First-principles data

| crystal | symmetry | system | method | remark | smallest-magnitude principal value of the HFC tensor A(¹³⁹La) [MHz] | intermediate-magnitude principal value of the HFC tensor A(¹³⁹La) [MHz] | largest-magnitude principal value of the HFC tensor A(¹³⁹La) [MHz] |
|---|---|---|---|---|---|---|---|
| hexagonal La2O3 | P-3m1 | Al on La's site next to F on O's site, charge 0, spin 1/2, on the O site with 6 La at a mean 2.73 Å, about C1 symmetry, nucleus: La with 7 O at 2.33 to 2.74 Å, 3.86 Å from the atom with the most spin | HSE | the cell is far too small for this state; the isotropic part lacks core polarization | 21.4 | 22.3 | 22.5 |